formula & system & functional & remark & neutral H removal energy at frozen geometry [eV] \\
\hline
Si(111), with one H on each top Si atom, then modified (added HCl: 2.6 per nm²) & recoil ejection of H from the surface, kick along the outward normal to the H atom, which has 1 H-Si bond to the surface and lies 0.70 Å below the highest atom, 1.15 nm² cell at 0 K & r²SCAN+rVV10 on r²SCAN geometries & the same calculation in r2SCAN missed its lab check on differences between elements' cohesive energies & 3.62 \\